Simulation summary

crystal; system; functional; remark; binding energy of occupied level 1 (counted from the highest, with levels of like energy grouped) [eV]; binding energy of occupied level 2 (counted from the highest, with levels of like energy grouped) [eV]; binding energy of occupied level 3 (counted from the highest, with levels of like energy grouped) [eV]; binding energy of occupied level 4 (counted from the highest, with levels of like energy grouped) [eV]; binding energy of occupied level 5 (counted from the highest, with levels of like energy grouped) [eV]; binding energy of occupied level 6 (counted from the highest, with levels of like energy grouped) [eV]
gaseous GeCl2(OH); name: dichloro(hydroxo)germanium; G0W0@ωB97X-D3(BJ)//ωB97X-D3(BJ); not checked against measurements; 9.7; 12.1; 12.2; 12.3; 12.4; 12.7